Calculated properties

Calculations on a two-dimensional (2D) nanosheet of orthorhombic MoSeTe in Pmn21 (4 layers) with HSEsol (remark: doubtful: the step to a band edge, which was taken from another method's bands, may not hold here) yield a calculated bandgap energy of 0.39 eV.